{"formula": "MgYRh", "sg": "P31m", "case": "Hf substituting for Y, 1 in 9", "xc": "DFT-HSE06", "D(E) averaged from about 0.4 eV below to about 0.4 eV above EF [states/eV per atom]": 0.481}
{"formula": "LaPdTl", "sg": "P31m", "case": "neutral N interstitial, 27-atom cell", "xc": "r²SCAN-L", "D(E) averaged from about 0.4 eV below to about 0.4 eV above EF [states/eV per atom]": 0.646}
{"formula": "La2PdCu3Al4", "sg": "C222", "case": "Li substituting for Cu (4-fold site), 1 in 9", "xc": "DFT-HSE06", "D(E) averaged from about 0.4 eV below to about 0.4 eV above EF [states/eV per atom]": 0.549}
{"formula": "Hf₅Se₇Te₃", "sg": "P3m1", "case": "neutral Te vacancy defect (Vac_Te) (site 3 of 3), supercell of 45 atoms", "xc": "r²SCAN+SOC", "D(E) averaged from about 0.4 eV below to about 0.4 eV above EF [states/eV per atom]": 0.292}